DFT results

Task: estimate the r2SCAN result for Sc6B8NF in R3m.
Answer: net magnetic moment μ 0.0 μB per atom

Task: estimate the r2SCAN result for the (010) surface plane of B3CSc2 in Cmcm.
Answer: vacuum work function 4.5 eV

Q: What does r²SCAN+U give for the (010) surface plane of Cu3O4Ti in P-1 (on: cation)?
A: The adsorption energy E_ads of CO on a surface metal or metalloid cation is -0.84 eV, the adsorption energy E_ads of H2O on a surface metal or metalloid cation is -0.90 eV and the CO adsorption energy minus H2O adsorption energy on a metal/metalloid cation is 0.06 eV.

Q: What does r²SCAN+rVV10 give for B6CsHf12S24Sc16 in P-6m2?
A: The formation enthalpy is -1.8 eV per atom.

Q: What does r2SCAN give for Bi2Ge2O7 in Fd-3m?
A: The formation enthalpy is -1.5 eV per atom.

Task: estimate the r²SCAN+rVV10 result for the (001) surface plane of Al6KN5O2 in P-4m2 (remark: may be polar).
Answer: surface energy per unit area 2.6 J/m2

Task: estimate the r2SCAN result for the (001) surface plane of Ho5Pt4 in Pnma.
Answer: surface energy per unit area 1.3 J/m2

Task: estimate the r2SCAN result for AsBaK3Sc4Se7 in Cm.
Answer: computed band gap 1.2 eV